Q: What does r²SCAN give for Nb4Ca2SrNaO12 [Pm]?
A: The atomic volume is 12.3 A^3/atom.

Task: estimate the r²SCAN result for La3RhO [Pnma].
Answer: atomic volume 24.1 A^3/atom

Q: What does r2SCAN+rVV10 give for Ca4Al2Ge2O12 [P1]?
A: The atomic volume is 10.8 A^3/atom.

Task: estimate the r²SCAN result for Ti8C6N [Fm-3m].
Answer: atomic volume 10.7 A^3/atom

Task: estimate the r2SCAN+rVV10 result for MgZnSb2 [P212121].
Answer: atomic volume 26.0 A^3/atom

Task: estimate the r²SCAN result for Hf2YN2 [R-3m].
Answer: atomic volume 15.1 A^3/atom

Q: What does r²SCAN give for Bi3Lu2Sm [P-3m1]?
A: The atomic volume is 30.9 A^3/atom.

Q: What does r²SCAN give for SnAu2Y2 [P4_2/mnm]?
A: The atomic volume is 23.3 A^3/atom.

Task: estimate the HSE06 result for MgTeO4 [Cmmm].
Answer: atomic volume 11.1 A^3/atom

Task: estimate the r2SCAN+U result for VAl3O6 [R3].
Answer: atomic volume 8.9 A^3/atom

Q: What does r²SCAN give for Sc2TlPS2 [P-3m1]?
A: The atomic volume is 21.8 A^3/atom.

Q: What does PBEsol give for Co6MgGe2Si4 [P6/mmm]?
A: The atomic volume is 11.9 A^3/atom.

Q: What does r²SCAN give for BeGaAsTe [R3m]?
A: The atomic volume is 22.7 A^3/atom.

Q: What does r2SCAN+rVV10 give for In2TeS4 [I4/m]?
A: The atomic volume is 25.6 A^3/atom.

Q: What does r2SCAN+rVV10 give for ordered LiCd0.5Zn0.5Ga3As4 [Pmm2]?
A: The atomic volume is 21.2 A^3/atom.

Q: What does r²SCAN give for HfZnN2 [P3m1]?
A: The atomic volume is 12.1 A^3/atom.